Simulation summary

| crystal | case | theory | remark | ⁷¹Ga quadrupolar coupling constant C_Q [MHz] |
|---|---|---|---|---|
| low-density a-InGaZnO4 (ρ = 4.75 g/cm³) | Ga atom (bonded to 4 O at 1.81 to 1.91 Å) (the highest in coupling of 3 such), defect-free, quenched sample 6 | LAK on r2SCAN geometries | such values missed their lab check; a learned potential made the glass | 17.8 |